Task: estimate the PBE0-D3(BJ) result for gaseous SnMe3(OiPr).
Answer: R(Sn-C), central atom-ligand 2.141 Å, R(Sn-O), central atom-ligand 1.986 Å, intrinsic atomic orbital partial charge on the central tin 1.37 e and QTAIM charge on the central Sn 1.81 e

Q: What does ωB97X-D3(BJ) give for gaseous SnMe(OH)2⁻ (singlet, anion of: dihydroxo(methyl)tin)?
A: The d(Sn–C) is 2.212 Å, the distance from the Sn centre to the nearest ligand O atom is 2.068 Å, the maximum Sn–O distance (central atom to ligand) is 2.079 Å, the smallest angle subtended at tin by its carbon and oxygen neighbours is 90 deg, the θ_max(C–Sn–O) is 95 deg and the oxygen–tin–oxygen angle is 95 deg.

Task: estimate the PBE0-D3(BJ) result for gaseous SnMe3(GeH3).
Answer: R(Sn-C), central atom-ligand 2.150 Å, R(Sn-Ge), central atom-ligand 2.602 Å, intrinsic atomic orbital partial charge on the central tin 0.96 e and QTAIM charge on the central Sn 1.33 e

Q: What does PBE0-D3(BJ) give for gaseous Sn(iBu)4?
A: The R(Sn-C), central atom-ligand is 2.166 Å, the intrinsic atomic orbital partial charge on the central tin is 1.05 e and the QTAIM charge on the central Sn is 1.54 e.

Task: estimate the ωB97X-D3(BJ) result for gaseous Sn(tBu)(NMe2)⁻ (doublet, anion of: (tert-butyl)(dimethylamido)tin).
Answer: Sn(center)–C(ligand) distance 2.266 Å, d(Sn–N) 2.165 Å and C-Sn-N bond angle 92 deg

Task: estimate the ωB97X-D3(BJ) result for gaseous Sn(CH2tBu)Cl3⁺ (doublet, cation of: trichloro(neopentyl)tin) (remark: the ion is at best metastable).
Answer: Sn(center)–C(ligand) distance 2.333 Å, Sn(center)–Cl(ligand) distance 2.255 Å, smallest angle subtended at tin by its carbon and chlorine neighbours 98 deg, θ_max(C–Sn–Cl) 112 deg, smallest chlorine–tin–chlorine angle 114 deg and θ_max(Cl–Sn–Cl) 115 deg

Q: What does ωB97X-D3(BJ) give for gaseous SnMe3(OSiH3) (name: trimethyl(siloxo)tin)?
A: The Sn(center)–C(ligand) distance is 2.125 Å, the d(Sn–O) is 1.983 Å, the smallest carbon–tin–carbon angle is 113 deg, the θ_max(C–Sn–C) is 114 deg, the smallest angle subtended at tin by its carbon and oxygen neighbours is 103 deg and the θ_max(C–Sn–O) is 105 deg.

Q: What does PBE0-D3(BJ) give for gaseous SnMe3Br?
A: The R(Sn-C), central atom-ligand is 2.136 Å, the R(Sn-Br), central atom-ligand is 2.509 Å, the intrinsic atomic orbital partial charge on the central tin is 1.18 e and the QTAIM charge on the central Sn is 1.64 e.

Task: estimate the PBE0-D3(BJ) result for gaseous SnPh4.
Answer: R(Sn-C), central atom-ligand 2.135 Å, intrinsic atomic orbital partial charge on the central tin 1.09 e and QTAIM charge on the central Sn 1.65 e

Task: estimate the ωB97X-D3(BJ) result for gaseous SnMeBr3⁺ (doublet, cation of: tribromo(methyl)tin).
Answer: d(Sn–C) 2.098 Å, distance from the Sn centre to the nearest ligand Br atom 2.381 Å, maximum Sn–Br distance (central atom to ligand) 2.521 Å, smallest bromine–tin–bromine angle 70 deg, θ_max(Br–Sn–Br) 110 deg and smallest angle subtended at tin by its bromine and carbon neighbours 115 deg

Task: estimate the ωB97X-D3(BJ) result for gaseous SnMe(OH)2⁺ (singlet, cation of: dihydroxo(methyl)tin).
Answer: d(Sn–C) 2.094 Å, Sn(center)–O(ligand) distance 1.899 Å, smallest angle subtended at tin by its carbon and oxygen neighbours 121 deg, θ_max(C–Sn–O) 132 deg and oxygen–tin–oxygen angle 107 deg

Q: What does ωB97X-D3(BJ) give for gaseous SnMe3(NEt2) (name: (diethylamido)trimethyltin)?
A: The Sn(center)–C(ligand) distance is 2.131 Å, the d(Sn–N) is 2.039 Å, the smallest carbon–tin–carbon angle is 110 deg, the θ_max(C–Sn–C) is 111 deg, the smallest angle subtended at tin by its carbon and nitrogen neighbours is 106 deg and the θ_max(C–Sn–N) is 110 deg.

Q: What does ωB97X-D3(BJ) give for gaseous SnMe2⁺ (doublet, cation of: dimethyltin)?
A: The Sn(center)–C(ligand) distance is 2.133 Å and the carbon–tin–carbon angle is 118 deg.